Calculated properties

ZrTi2N3 (P-3m1), neutral H interstitial (H_i), 24-atom cell, from the pure elements; DFT-PBE; formation enthalpy: 1.82 eV
MgZnTe2 (R3m), neutral Te-on-Zn antisite (TeZn) (site 2 of 2), 32-atom cell, from the pure elements; r2SCAN+D3(BJ) (remark: doubtful: it includes the strain energy of another functional's geometry); formation enthalpy: 2.61 eV
Ti3CN2 (C2/m), neutral vacant Ti site (VTi) (site 1 of 2), 30-atom cell, from the pure elements; DFT-PBEsol; formation enthalpy: 5.20 eV
GeSi8C3 (P3m1), neutral vacant Si site (VSi) (site 6 of 8), 36-atom cell, from the pure elements; DFT-PBEsol (remark: doubtful); formation enthalpy: -1.49 eV
Mo4Se3Te5 (Cm), neutral vacant Mo site (VMo) (site 4 of 4), 24-atom cell, from the pure elements; DFT-r2SCAN (remark: doubtful: it includes the strain energy of another functional's geometry); formation enthalpy: 4.15 eV
L12 Ni3Pd (Pm-3m), neutral O interstitial (O_i), 32-atom cell, Pd-rich; DFT-PBE; formation enthalpy: -0.30 eV
Mo4S4SeTe3 (P3m1), neutral vacant S site (VS) (site 2 of 4), 36-atom cell, from the pure elements; r2SCAN+D3(BJ); formation enthalpy: 3.69 eV
Ru5Si3 (Pbam), neutral vacant Si site (VSi) (13-fold site), 32-atom cell, Si-rich; DFT-r2SCAN; formation enthalpy: 3.54 eV